First-principles data

trigonal LaSc2O2N (P-3m1)
functional: DFT (r2SCAN)
Im ε_inter at ħω = 3 eV: 1.0
Im ε_inter at ħω = 5 eV: 2.8